Simulation summary

gaseous BCl2(iPr-amd), name: dichloro(N,N'-diisopropylacetamidinato)borane by G0W0@ωB97X-D3(BJ)//ωB97X-D3(BJ) => binding energy of the occupied level numbered 13 from the HOMO, degenerate sets counted once 14.8 eV, binding energy of the occupied level numbered 14 from the HOMO, degenerate sets counted once 15.4 eV, binding energy of the occupied level numbered 15 from the HOMO, degenerate sets counted once 15.7 eV, binding energy of the occupied level numbered 16 from the HOMO, degenerate sets counted once 16.2 eV, binding energy of the occupied level numbered 17 from the HOMO, degenerate sets counted once 17.3 eV, binding energy of the occupied level numbered 18 from the HOMO, degenerate sets counted once 18.8 eV
aminated m-HfO2(001) with 3.8 bridging NH2/nm² and 3.8 bridging OH/nm², surface Hf atom (bonded to 5 O, and to 2 O of the adsorbate; 1.3 Å below the adsorbate-free surface's top heavy atom) beside reacted CO2 (turned into CH2NO2 (with NH2 from the slab, on Hf)), areal coverage of 0.95 per square nanometer by PBEsol ΔSCF on r²SCAN+rVV10 geometries (remark: its lab check passed, but had no case like this; the surface is metastable, as it has a lower form; its calibration, in a metal, may not carry over; other products may be lower; less sure for a transition metal in a compound) => Hf 4f7/2 core-level binding energy (CLBE, from the surface's pre-adsorption vacuum level, aligned to one measured peak) 20.41 eV
NO on fluorinated bixbyite Y2O3(111) (3.1 bridging F/nm²), adsorbed without dissociation, 0.52/nm² by RPBE-D3//r²SCAN+rVV10 (remark: not checked against measurements) => adsorption energy, defined as E(adsorbate/surface) − E(surface) − E(free adsorbate) -0.33 eV
TaCl5 on an initially clean (10-10) surface of AlN, adsorbed without dissociation, 1.08/nm² by HSE06-D3//r²SCAN+rVV10 (remark: not checked against measurements; partly dissociated, with a bond stretched by over 18%; at best metastable, as a reacted form is lower in r2SCAN+rVV10) => adsorption energy, defined as E(adsorbate/surface) − E(surface) − E(free adsorbate) -6.18 eV
TiO2(101) (anatase, clean surface), C atom (bonded to 3 H and Al, and to Ti of the surface) of intact adsorbed AlMe3, areal coverage of 0.86 per square nanometer by r²SCAN on r²SCAN+rVV10 geometries => ground-state Bader charge of C -0.73 e, net Bader charge of the core-ionized carbon atom, core-hole charge included -1.39 e, number of electrons gained by the adsorbate on core-hole formation from Bader analysis, which overestimates the charge transfer 0.24
bare TiN(100), Cl atom (bonded to Ti of the surface) of the adsorbed product of the step WCl5 → WCl4* + Cl*, coverage 0.86 per nm² by PBEsol ΔSCF on r²SCAN+rVV10 geometries (remark: not checked against measurements; may be in another magnetic state; the product may have lower forms) => Cl 2p3/2 BE shift (after adding the work function of the surface without adsorbates, reference: Cl attached to H in HCl vapor) -6.63 eV
β-Si3N4 (P63/m), Si on N's site next to Ti on Si's site, charge +3, spin 1, on the N site with 3 Si at a mean 1.74 Å, about Cs symmetry, nucleus: Si with 4 N at 1.72 to 1.78 Å, 3.99 Å from the atom with the most spin, mean of 2 alike by HSE06 hybrid DFT (remark: the isotropic part lacks core polarization) => ²⁹Si principal hyperfine coupling constant (smallest in magnitude) -4.39 MHz, intermediate-magnitude principal value of the ²⁹Si hyperfine tensor -4.55 MHz, ²⁹Si principal hyperfine coupling constant of largest magnitude -5.91 MHz
amorphous In-Ga-Zn oxide (In:Ga:Zn = 1:4:1), O atom (bonded to 3 Ga at 1.80 to 2.18 Å), defect-free, quenched sample 7 by r²SCAN with semicore states (remark: such values missed their lab check; a learned potential made the glass) => ¹⁷O quadrupole coupling constant (C_Q) 5.37 MHz
NH3* → NH2* + H* on Cp-precovered Mo(321) (2.4 Cp/nm²), A = 1.67 nm² by harmonic transition-state theory on rev-vdW-DF2 (remark: this method missed its lab check on clean surfaces' barriers; the layer rearranges into a lower form than its reference; the layer has a lower arrangement that the search missed) => lg(k_rev/s⁻¹) at 300 °C, site-normalised, unit coverages -4.8
HfSSe-on-GaSe bilayer, AbbA BaC stacked, with the HfSSe layer ordered Se-Hf-S upward, anion positions in capital letters, lowest plane first, strained to remove the lattice mismatch by rev-vdW-DF2 (remark: not checked against measurements) => computed VBM–CBM gap 0.8 eV
germanium (Fd-3m, cubic), 90° Shockley partial dislocation with an He interstitial, Burgers vector 1/6⟨112⟩, line along ⟨110⟩, glide plane (111), core structure: glide set, with the double-period reconstruction, one defect per 16.1 Å of line by r2SCAN meta-GGA => distance between He and its closest neighboring atom at the core, charge 0 2.74 Å, net atomic charge of He at the dislocation core from Löwdin population analysis, charge state 0 0.04 e, distance r from the core center, most stable site, charge state 0 2.0 Å, Voronoi excess volume, before segregation, of its most favourable core site at charge 0 3.8 %
reaction Si2H6* → SiH3SiH2* + H* on Si-terminated MnP-type RhSi(011) (axes b < a < c) precovered with 4.4 PF3 per nm², A = 1.58 nm² by optB88-vdW//rev-vdW-DF2 (remark: the same calculation in rev-vdW-DF2 missed its lab check on clean surfaces' barriers; any barrier to entering the layer is left out) => ETS relative to the gas-phase reactant -0.21 eV
vacant Ge site near the interface between a SiO2 layer and the underlying Si0.75Ge0.25(001) held at the in-plane lattice constant of Si, distance into Si0.75Ge0.25 from interface 2: 4.7 Å, first coordination shell of 1 Ge and 3 Si by HISS (remark: one site in one model; shallow levels aren't counted; a nearby site is lower; a lower state of another sort isn't counted; the defect moves or rebonds away from this site) => stable charge state at the VBM of Si0.75Ge0.25 1 e, stable charge state for the Fermi level at the Si0.75Ge0.25 conduction band minimum -2 e
alpha-alumina, Hf–Zr defect pair (Hf_Al–Zr_Al), minimum-energy configuration at every charge state by HSE06 hybrid DFT (remark: the supercell may bias an open shell's anisotropy; its two charges lie on unlike sites or axes; not checked against measurements) => defect level E(0/-1) − Ev, hydrostatic strain with ΔV/V₀ = -1.5% 6.867 eV, defect level E(0/-1) − Ev, hydrostatic strain with ΔV/V₀ = +1.5% 6.705 eV, ε(0/-1) − E_VBM at -2% biaxial (001) strain 6.505 eV, ε(0/-1) − E_VBM at +2% biaxial (001) strain 6.816 eV, thermodynamic transition level (0/-1) relative to the valence band maximum, uniaxial stress along [100] giving -1% strain, energetically preferred orientation 6.719 eV, thermodynamic transition level (0/-1) relative to the valence band maximum, uniaxial stress along [100] giving +1% strain, energetically preferred orientation 6.749 eV
hydroxylated rutile SnO2(110) slab, 4.7 terminal OH and 4.7 μ-OH per nm², W atom (in F5W; bonded to 5 F, and to O of the surface) of the adsorbed product of the step O-H* + WF6 → O-WF5* + HF, areal coverage of 0.78 per square nanometer by HSE06 ΔSCF on r²SCAN+rVV10 geometries (remark: not checked against measurements; the product may have lower forms; less sure, as electrons probably drifted into a level that the hole pulls down; less sure for a transition metal in a compound) => W 4f7/2 CLS relative to W coordinated to 6 F in an isolated WF6 molecule -3.28 eV
a shorted capacitor of polar (Pca21) Hf0.5Zr0.5O2 (111) between Ru(0001) electrodes, 6 cation planes thick, ordered alloy, hcp Ru strained to fit the film, abrupt single-domain model, polarization counted from cubic fluorite, with W in place of the metal of the electrode's first plane at its top interface, polarized away from the top interface by TASK on r²SCAN+rVV10 geometries (remark: not checked against measurements) => ΔΦB,n,top relative to the unmodified interface -0.31 eV